Calculated properties

revTPSS predicts that the tetragonal ZrHfSrBaO6 (100) surface in I-4 (5.9 Å thick) has an EA of 1.19 eV.
HSE06@PBE predicts that the trigonal GaIn5P6 (10-10) surface in P31m (6.2 Å thick) has an EA of 4.00 eV.
GGA-PBE predicts that the (0001) surface of α-quartz SiO2 in P3221 (9.1 Å film) has an EA of 4.47 eV. As measured, SiO2 (phase not stated) has an electron affinity of 0.9 eV.
GGA-PBE predicts that the (11-20) surface of NaCuCl2 in P3m1 (6.1 Å film) has an EA of 2.61 eV.
MS2 gives a 2D slab of arsenic an EA of 3.73 eV.
optB88-vdW predicts that a (11-20) surface slab of Al2CaSi2 (film thickness ~8 Å) has an EA of 3.70 eV.
vdW-DF-C09 gives a 2D slab of monoclinic WMoS4 in C2/m (1-layer slab) an EA of 4.08 eV.
PBE+rVV10L gives the orthorhombic AlGa2As3 (010) surface in Imm2 (6.0 Å thick) an EA of 5.00 eV.
GGA-PBEsol predicts that the monoclinic InScYN3 (100) surface in C2/m (9.8 Å thick) has an EA of 2.46 eV.
GGA-PBEsol predicts that the rhombohedral Al2GaIn2As5 (11-20) surface in R3m (6.2 Å thick) has an EA of 4.82 eV.
GGA-PBEsol predicts that the rhombohedral GeSnSSe (11-20) surface in R3m (8.0 Å thick) has an EA of 3.97 eV.
GGA-PBE gives the monoclinic hafnium titanate (001) surface in P21 (5.1 Å thick) an EA of 1.70 eV.
DFT-LDA predicts that a (110)-oriented surface of thortveitite (scandium pyrosilicate) in C2/m (15.1 Å thick) has an EA of 3.40 eV.
r²SCAN predicts that the monoclinic Hg3Cd2ZnS3Te3 (010) surface in Cm (6.5 Å thick) has an EA of 4.29 eV.
GGA-PBEsol predicts that a 2D slab of GaAl3Te2SeS (remark: doubtful) has an EA of 4.00 eV.
GGA-PBEsol predicts that the (11-20) surface of GeSiCSn in R3m (7.5 Å film) has an EA of 4.37 eV.